First-principles data

compound  case  method  remark  result
amorphous HfO$_{2}$ at zero adsorbate coverage  top Hf atom (originally bonded to 5 O), 1.19 nm² slab cell  r2SCAN+rVV10  one patch of a glass that a learned potential made  Bader atomic charge of Hf 2.67 e; shortest surface bond of the Hf atom 2.01 Å
clean m-HfO$_{2}$($\bar{1}$11)  top Hf atom (originally bonded to 6 O) carrying 4 HCOO (the surface has 4 H on its O atoms), 1.31 nm² slab cell  r2SCAN+rVV10  a state may be metastable  Bader atomic charge of Hf 2.79 e; total Bader charge on the ligands -3.01 e; displacement of the Hf atom away from the surface 1.31 Å; shortest surface bond of the Hf atom 2.03 Å; number of remaining Hf–surface bonds 3
HfF$_{4}$(100)  top Hf atom (originally bonded to 6 F) carrying 2 NMe2 (the surface has 2 F fewer), 1.52 nm² slab cell  r2SCAN+rVV10  a state may be metastable  Bader atomic charge of Hf 2.71 e; total Bader charge on the ligands -0.97 e; displacement of the Hf atom away from the surface 0.10 Å; shortest surface bond of the Hf atom 2.03 Å; number of remaining Hf–surface bonds 4
amorphous HfF$_{4}$  top Hf atom (originally bonded to 6 F) carrying 3 I (the surface has 3 F fewer), 1.39 nm² slab cell  r2SCAN+rVV10  a state may be metastable; one site of one small amorphous model  Bader atomic charge of Hf 2.42 e; total Bader charge on the ligands -1.46 e; displacement of the Hf atom away from the surface 0.11 Å; shortest surface bond of the Hf atom 2.05 Å; number of remaining Hf–surface bonds 3